Computed values

## Mo3AsP2 in R32, R32-type order, 67% pairs of dissimilar atoms
r2SCAN results
volume per atom: 15 Å^3/atom

## Zr2ZnAl in P4/mmm
PBEsol results
remark: without LO-TO splitting
highest phonon wavenumber at q = 0 (without LO–TO splitting): 293 cm⁻¹

## IrNi5 in P-62m, at 4 GPa
PBEsol results
magnetization M: 0.6 Bohr magnetons per atom

## NdAuIn3 in I4mm
PET-OMat-S (machine-learned potential) results
volume per atom: 26 Å^3/atom

## M-YNbO4, +1.12% shear, axes [100] and [010]
r2SCAN results
remark: doubtful
electron effective mass: 1.62 m₀

## SrVAlS4 in P4/nbm
PET-OMat-S (machine-learned potential) results
wavenumber of the lowest-lying optical phonon at the Brillouin zone centre (negative if imaginary): 49.63 cm⁻¹

## NiHgF6 in R-3
r2SCAN results
E_form: -1.7 eV/atom

## NpAsS in P4/nmm
LDA results
electronic DOS in a window of about ±0.2 eV centered on the Fermi energy: 1.894 states/eV per atom
spin polarization around the Fermi energy: 85.05 %
maximum local spin moment: 3.211 μ_B

## SrO2 in Pnma, +0.8% biaxial strain in the (001) plane
PBEsol results
unit-cell edge length a: 8.247 Å
unit-cell edge length b: 4.907 Å
c-axis lattice parameter: 5.093 Å
ρ_calc: 3.855 g/cm^3
avg. NN distance rNN: 1.819 Å
distance from oxygen to the closest atom in its first coordination shell: 1.487 Å
measured: unstrained SrO2 (I4/mmm): density = 4.78 g/cm³

## MnRu2Al3 in P4/mmm, in the unit cell of MnFe2Al3
HSE06 results
calculated VBM–CBM gap: 0.0 eV

## Ga5NAs3Bi in R3m
PET-OMat-S (machine-learned potential) results
C44: 22.25 GPa
Poisson's ratio νH in the Hill approximation: 0.365
longitudinal sound velocity vl (polycrystalline): 3.644 km s⁻¹
transverse acoustic velocity vT in polycrystalline form: 1.680 km s⁻¹
ΘD (elastic): 198.1 K

## MgNi6Ga in P4/mmm, on the lattice of MgPt6Ga
r2SCAN results
magnetization M: 0.3 Bohr magnetons per atom

## MAX-phase Nb2GaC, +0.5% axial strain in the [0001] direction
BEEF-vdW results
electronic DOS in a window of about ±0.2 eV centered on the Fermi energy: 0.447 states/eV per atom
E_strain: 0.220 meV per atom
stress along the uniaxial loading direction (positive for tension): 0.969 GPa

## HfTaNbWC4 in Cm, -0.5% axial strain in the [001] direction
r2SCAN results
unit-cell edge length a: 10.51 Å
unit-cell edge length b: 3.168 Å
c-axis lattice parameter: 5.458 Å
ρ_calc: 12.69 g/cm^3
avg. NN distance rNN: 2.207 Å
distance from tantalum to the closest atom in its first coordination shell: 2.207 Å

## La2O3 in Pnma, (100) plane strained biaxially by +1%
r2SCAN+D3(BJ) results
calculated VBM–CBM gap: 3.0 eV
measured: unstrained La2O3 (P-3m1): band gap = 6.0 eV

## SrSiF6 in R-3
HSE06 results
calculated VBM–CBM gap: 9.4 eV